Simulation summary

Calculations on PdCuO2 [C2/m] with r2SCAN yield an average distance from the Cu site to its 2 nearest neighbors of 1.829 Å.

Calculations on C2CuN2S2 [P2_1/c, No. 14] with r2SCAN+D3(BJ) yield an average distance from the Cu site to its 2 nearest neighbors of 1.862 Å.